BLYP+D3(BJ) predicts that sodium cesium niobium oxide (Na₂CsNbO₄) (I4̄2m) ((001) in-plane biaxial strain of -2%) has a strain energy of 4.488 meV/atom and a mean in-plane stress (negative in compression) of -2.057 GPa. r²SCAN predicts that sodium silver gold fluoride (Na₃Ag₂AuF₆) (C2/m) ((001) in-plane biaxial strain of -1.6%) has a strain energy of 1.395 meV/atom and a mean in-plane stress (negative in compression) of -0.978 GPa. PBEsol predicts that calcium oxide (CaO₂) (Immm) ((100) in-plane biaxial strain of -0.75%) has a strain energy of 0.890 meV/atom and a mean in-plane stress (negative in compression) of -1.222 GPa. MS0 gives Ge1 S1 Se1 Sn1 (R3m) ((0001)-plane biaxial strain: +4.5%, cell clamped out of plane) a strain energy of 29.36 meV/atom and a mean in-plane stress (negative in compression) of 4.409 GPa.